DFT results

An O atom (bonded to 1 In and 3 Zn at 2.05 to 2.11 Å) in non-crystalline InGaZnO4 formed by cooling at 270 kelvin per picosecond (defect-free quenched configuration #7) was studied in r2SCAN (remark: such values missed their lab check; a learned potential made the glass), where its ¹⁷O NMR quadrupolar coupling parameter C_Q equals -3.90 MHz and its quadrupole asymmetry parameter η equals 0.75.